{"formula": "hexagonal TaMoCN", "sg": "P63mc, hexagonal", "case": "P3m1 order with 25% unlike pairs", "xc": "RPA@r²SCAN", "remark": "doubtful: a label or description may not fit the structure that was computed", "energy relative to the P3m1 ordering with 12% unlike pairs [meV atom⁻¹]": 23.22}